Computed values

Within r2SCAN (VASP, on a learned potential's structure, mesh ang: 32), a Σ11(113) grain boundary in Ir with H in hole 1 and H in hole 2 and P for its tight atom is found to have a segregation energy per defect of -0.591 eV and a boundary energy γ of -1.72 J/m^2.